DFT results

orthorhombic perovskite lead zirconium oxide in Pbam by r2SCANh → electronic permittivity 5.32, lowest optical vibration at Γ 29 cm⁻¹, highest vibration at Γ, with the longitudinal shift 790 cm⁻¹ [measured: electronic permittivity = 4.8]